Simulation summary

1. TbAlGeTe (P3m1), temperature: 300: DFT-PBEsol zero-doping thermoelectric power at room temperature common to the two scattering models 0 uV/K
2. TeO<sub>2</sub> (P3<sub>2</sub>21, no. 154): r2SCAN, of the electrons alone, at long wavelengths refractive index (RI) 2.140, optical birefringence 0.278; vs experiment: TeO2 (phase not stated): refractive index = 2.26 (at 633 nm, circularly polarised light); TeO2 (tellurite, Pbca): size of the birefringence = 0.35 (single crystal, at 671 nm)
3. Zn2Fe(PO4)2 (P-3): r2SCAN+U computed minimum direct energy gap 3.12 eV
4. TiTe (P4/nmm, no. 129): DFT-PBEsol Allen–Dynes logarithmic average frequency 14.1 meV, λ⟨ω²⟩ 118 meV²
5. PrSbTe (P4/nmm): r2SCAN+rVV10 α<sub>V</sub>/3 at room temperature (r2SCAN, full QHA) 12.9 10⁻⁶/K, proportion of the positive part of the thermal expansion coefficient α at room temperature cancelled by phonons with Grüneisen parameter γ < 0, from the r2SCAN functional 0.0 %, (∂T/∂P)_S at room temperature (r2SCAN+vdW) 8.0 K/GPa
6. AuCs<sub>2</sub> (Fm-3m, no. 225): r2SCAN, from the optical spectrum Drude plasma frequency 2.05 eV
7. Al<sub>2</sub>Tl<sub>2</sub>Sb<sub>2</sub>O<sub>7</sub> (P-3m1, no. 164): DFT-HSE06 computed minimum direct energy gap 4.23 eV, calculated density 5.66 g/cc, formation energy ΔE<sub>cp</sub> relative to the most competing phases 12 meV/atom
8. BeCuLi<sub>4</sub>Ge<sub>2</sub> (P-6m2, no. 187): linear response in PBEsol total EPC strength 0.34